When r-TiO2 (rutile phase) ((110) film clamped to the lattice of MoO2, space group Imma, the ideal rutile cell's axes a ≤ b) is calculated with PBEsol (remark: the same calculation in r2SCAN+rVV10 missed its lab check; r2SCAN+rVV10 missed a lab check of how strain shifts anatase's soft mode; undoped rutile TiO2 comes out much too soft), the soft-mode frequency (E ∥ a) is 169 cm^-1, the soft-mode frequency (E ∥ b) is 169 cm^-1, the soft-mode frequency along the c axis is 139 cm^-1, the fraction of the a-axis ionic permittivity due to the soft mode is 0.65, the soft-mode share of the b-axis lattice permittivity is 0.65 and the proportion of the ionic dielectric response along c arising from the soft phonon is 0.12.
When an In atom (bonded to 6 O; 2.52 Å from the defect) at an O vacancy holding one H (charge +1; as H on metal; the missing O was bonded to 3 In; nearest metals In at 2.0 Å, In at 2.3 Å, In at 2.5 Å, Zn at 3.6 Å and In at 3.7 Å) in amorphous indium gallium zinc oxide with an atomic ratio of In:Ga:Zn = 3:1:2 is calculated with HSE06 on r2SCAN geometries (remark: such values missed their lab check, which had only other elements; a learned potential made the glass), the ¹¹⁵In quadrupolar coupling constant C_Q is -264 MHz.